| crystal | symmetry | case | method | result |
|---|---|---|---|---|
| monoclinic MoNb2HfC4 | C2/m, No. 12 | (0 1 0) surface plane, slab thickness = 7.9 Å | r2SCAN | vacuum work function 3.69 eV |
| Mg3Y3IrZn2 | P-62m | - | PET-MAD-S 1.6 (machine-learned potential) | frequency of the lowest Γ-point optical mode (negative values denote imaginary frequencies) 80.57 cm-1 |
| rhombohedral CrTiMn2Te6 | R3, No. 146 | - | SCAN+rVV10 | near-Fermi-level density of states (DOS, window half-width ≈ 0.4 eV) 0.506 states/eV per atom; spin polarisation near the Fermi level 13.35 %; maximum spin magnetic moment on a single atom 4.153 μ_B |
| K3NaZn2Sn2 | Pm | Cs substituting for K (site 3 of 3), 1 in 12 | PBEsol | substitution energy 0.02 eV |